compound & space group & functional & net magnetic moment [μB/atom] \\
\hline
tetragonal Ag$_{4}$HfSc & #123 & DFT-r2SCAN & 0.0 \\
trigonal AcCrGeO$_{6}$ & #163 & r²SCAN+U & 0.1 \\
orthorhombic CuEuIn$_{4}$ & #63 & DFT-r2SCAN & 0.0 \\
orthorhombic MnO$_{5}$Ti$_{2}$ & #63 & r²SCAN+U & 0.0 \\
rhombohedral CrNa$_{4}$O$_{8}$Sc$_{3}$ & #166 & r²SCAN+U & 0.0 \\
rhombohedral Ce$_{3}$K$_{3}$Se$_{8}$Th & #166 & r²SCAN+rVV10 & 0.1 \\
B2 cobalt monoaluminide & - & DFT-r2SCAN & 0.0 \\
orthorhombic AsCoZr$_{2}$ & #38 & DFT-r2SCAN & 0.0 \\
orthorhombic AgCuO$_{4}$Rh & #74 & DFT-r2SCAN & 0.1 \\
orthorhombic CuF$_{6}$MgRb & #74 & DFT-r2SCAN & 0.0 \\
monoclinic F$_{7}$Fe$_{6}$O$_{5}$ & #5 & r²SCAN+U & 0.1 \\
hexagonal AlCo$_{3}$Y$_{2}$ & #194 & DFT-r2SCAN & 0.7 \\
triclinic CuO$_{10}$Te$_{2}$V$_{2}$ & #2 & r²SCAN+U & 0.0 \\
orthorhombic AsBMnO & #26 & DFT-r2SCAN & 0.0 \\
tetragonal NbO$_{4}$Ru & #109 & DFT-r2SCAN & 0.2 \\
tetragonal Ni$_{12}$Sc$_{3}$V & #123 & DFT-r2SCAN & 0.1 \\
Sr5In2Sn & I4/mcm & DFT-r2SCAN & 0.2 \\
InVSe2 & Cm & r²SCAN+rVV10 & 0.5 \\
rutile-type vanadium difluoride & - & r²SCAN+U & 0.0 \\
Ti2Cr4Al3C3 & C2/c & DFT-r2SCAN & 0.0 \\
tetragonal Co$_{4}$LaSn$_{6}$ & #121 & DFT-r2SCAN & 0.2 \\
monoclinic CoIrLa$_{6}$Sn$_{2}$ & #12 & DFT-r2SCAN & 0.0 \\
monoclinic Ac$_{2}$Cs$_{3}$NpSe$_{6}$ & #12 & r²SCAN+rVV10 & 0.0 \\
orthorhombic PdPt$_{6}$Rh$_{5}$ & #71 & DFT-r2SCAN & 0.5 \\
monoclinic S$_{3}$TiY & #14 & DFT-r2SCAN & 0.0 \\
Rb2IrBr5Cl & I4mm & r²SCAN+rVV10 & 0.1 \\
orthorhombic BaCe$_{2}$O$_{4}$ & #62 & r²SCAN+U & 0.3 \\
orthorhombic F$_{7}$InMnZr & #63 & r²SCAN+U & 0.0 \\
hexagonal AlLa$_{2}$ & #189 & DFT-r2SCAN & 0.3 \\
tetragonal Fe$_{2}$PtRh$_{5}$ & #139 & DFT-r2SCAN & 1.0 \\
trigonal C$_{6}$H$_{18}$Cl$_{2}$MnN$_{18}$O$_{4}$ & #143 & r²SCAN+rVV10 & 0.1 \\
Sr2CoMoO6 & C2/m & r²SCAN+U & 0.0 \\